Simulation summary

Mo4Rh8Co3Ni in No. 8 (under biaxial strain of +1% in the (010) plane) was studied in DFT (PBEsol), where its volume per atom equals 13.2 A^3/atom.
Within r2SCAN meta-GGA, Li2HfSSe2 in No. 12 is found to have a median optical excitation energy of 5.313 eV.
chalcopyrite ZnSnP2 was studied in PBE0, where its calculated bandgap energy equals 2.32 eV. In the lab, it shows a band gap of 1.45 eV (298 K).
ZnS in No. 156 ((10-10) in-plane biaxial strain of +2%, no out-of-plane cell relaxation) was studied in DFT (PBEsol), where its hole effective mass mh* harmonically averaged over directions equals 0.401 m_e, its strain energy Es equals 7.506 meV atom⁻¹ and its half-trace of the in-plane stress tensor (compression negative) equals 3.405 GPa. In the lab, unstrained ZnS (phase not stated) shows a hole mass of 0.57 m_e (weighted average).